At the r2SCAN level, a (100)-oriented surface of TaCo$_2$Ni (I$\bar{4}$m2) (d$_{slab}$ = 9.0 Å) (remark: doubtful) shows a work function φ of 4.42 eV.
At the rev-vdW-DF2 level, a 2D slab of Ga$_6$Te$_2$Se$_3$S (Cm) (thickness of 2 layers) shows an effective mass of electrons of 0.25 mₑ.
At the HSEsol level, a (100)-oriented surface of MgCdSSe (Pmn2$_1$) (d$_{slab}$ = 4.2 Å) shows an electron affinity (EA) of 3.24 eV.
At the r2SCAN level, Zn$_2$CdS$_2$Se (Cmc2$_1$) shows a strong-absorption onset (α = 10 μm⁻¹) of 3.690 eV, an optical reflectivity at a wavelength of 589 nm of 20.88 %, an index of refraction at 589 nm of 2.683, an optical extinction coefficient at a wavelength of 589 nm of 0.031, an index of refraction at 193 nm of 2.534 and an optical extinction coefficient at a wavelength of 193 nm of 1.485.
According to r2SCAN, InAl4As3Sb2 (C2) has a computed lowest direct bandgap of 1.696 eV.
At the r2SCAN level, RuCo2GeSi2 (P4mm) shows a magnetic moment of 0.31 Bohr magnetons per atom.
According to PBEsol, a neutral Zr-on-Ta antisite (site 3 of 5) in Zr3Ta5C8 (Cm) (48-atom cell, from the pure elements) has an E$_f$ of -0.51 eV.
According to SCAN+rVV10, the (11-20) surface of Sc2PAs (R-3m) (7.5 Å film) has a work function φ of 4.26 eV.
According to HSE06, a (11$\bar{2}$0)-oriented surface of V$_4$AgGaC$_2$ (P$\bar{6}$m2) (d$_{slab}$ = 7.2 Å) has a computed VBM–CBM gap of 0.00 eV.
At the EAM (force field) level, PdAuAg$_4$ (C2/m) shows an incompressibility of 125 GPa.
At the PET-OMat-S (machine-learned potential) level, the (10-10) surface of Cs3Cl2Br (P-3m1) (8.6 Å film) shows a γ$_{surf}$ of 0.24 J m⁻².
According to HSE06, Bi$_\text{Te}$ (site 3 of 6) in MgCd$_2$Te$_3$ (P3m1) (1 of 18 replaced) has a computed largest energy gap near the Fermi level of 1.252 eV and a computed electronic gap between occupied and empty levels of 0.000 eV.
At the MACE-MPA-0 (machine-learned potential) level, Ge substituting for Ga (site 1 of 2) in Ga4Al3P7 (Imm2) (1 in 8) shows an energy of substitution of 1.27 eV.
According to r²SCAN+rVV10, neutral La$_\text{i}$ in La$_3$FeGa$_3$Ge$_2$ (P31m) (periodic cell with 27 atoms) has an electronic density of states near the Fermi level (within about 0.4 eV) of 0.485 states/eV per atom.
At the r2SCAN level, neutral Va$_\text{Ra}$ in Ra$_2$ZnBi$_2$ (C2/c) (periodic cell with 30 atoms) shows a mean outward relaxation of the nearest neighbours around the defect of -0.118 angstrom and a greatest distance moved by any host atom of 0.944 angstrom.
According to r2SCAN, L12 NbRu$_3$ has a lattice parameter along the a axis of 3.871 angstrom, a theoretical density of 11.34 g/cm3, an average distance from each atom to its closest neighbor of 2.737 angstrom and an average nearest-neighbor distance around Nb (CN = 12) of 2.737 angstrom.
According to HSE06, the (11-20) surface of YNiAl4Ge2 (R-3m) (8.1 Å film) has a computed VBM–CBM gap of 0.00 eV.
According to r²SCAN+SOC, neutral Si$_\text{Mo}$ (6-fold site) in Mo$_{10}$Si$_5$P (C2) (32-atom supercell, elemental reference states) has an E$_f$ of 0.77 eV.
At the PBEsol level, neutral Va$_\text{Zr}$ (site 3 of 3) in Zr$_3$TiNb$_2$N$_6$ (P1) (24-atom supercell, elemental reference states) shows an E$_f$ of 2.82 eV.
At the PBEsol level, a (010)-oriented surface of SrCuInSe$_3$ (P2$_1$/m) (d$_{slab}$ = 6.1 Å) shows an electron affinity (EA) of 3.57 eV.
At the OFR2 level, As$_\text{N}$ in Hf$_4$InGaN$_2$ (P$\bar{6}$m2) (1 of 8 replaced) shows an electronic density of states near the Fermi level (within about 0.4 eV) of 0.341 states/eV per atom.
According to r2SCAN, Bi$_\text{Sb}$ in Ca$_2$Pd$_6$Sb$_3$ (P31m) (1 of 9 replaced) has an electronic density of states near the Fermi level (within about 0.4 eV) of 0.356 states/eV per atom.
According to HSE06, neutral Va$_\text{Zn}$ in Y$_4$ZnSe$_3$ (I4/mmm) (32-atom supercell, elemental reference states) (remark: doubtful: it includes the strain energy of another functional's geometry) has an E$_f$ of 1.10 eV.
At the PET-OMAD-S (machine-learned potential) level, Mg$_\text{Zr}$ (next to 12 Zn and 4 Zr) in ScZr$_3$Zn$_8$ (P3m1) (1 of 9 replaced) shows an energy of substitution of 0.44 eV.
At the r2SCAN level, La$_5$InTe$_4$ (I4/m) shows a lattice parameter along the a axis of 10.33 angstrom and a c lattice constant of 6.510 angstrom.
According to r²SCAN+rVV10, the (010) surface of Y2IrNi (P21/m) (6.1 Å film) has a work function φ of 3.60 eV.
According to r2SCAN, Zn substituting for Ni in Rh7Ni (Fm-3m) (1 in 4) (remark: doubtful) has an energy of substitution of -0.80 eV.
According to r2SCAN, Ba$_2$Sc$_2$Cu$_2$Te$_3$Se$_3$ (Cm) has an effective mass of electrons of 0.70 mₑ.
At the HSE12s level, neutral Va$_\text{B}$ (site 1 of 3) in VW$_3$Cr$_2$B$_4$ (C2) (periodic cell with 30 atoms) shows an electronic density of states near the Fermi level (within about 0.4 eV) of 0.303 states/eV per atom.
According to EV93, Na2NiO2 (Cmc21) has a computed largest energy gap near the Fermi level of 1.085 eV and a computed electronic gap between occupied and empty levels of 1.085 eV.
At the HSE06 level, a (101)-oriented surface of TiPd$_3$Zn$_2$ (P4/mmm) (d$_{slab}$ = 11.0 Å) (remark: doubtful: it includes the strain energy of another functional's geometry) shows a γ$_{surf}$ of 1.66 J m⁻².
According to HSE06, neutral Pt$_\text{Ca}$ in Ca$_2$PtO$_4$ (Pbam) (periodic cell with 28 atoms) has a mean outward relaxation of the nearest neighbours around the defect of 0.001 angstrom and a greatest distance moved by any host atom of 0.310 angstrom.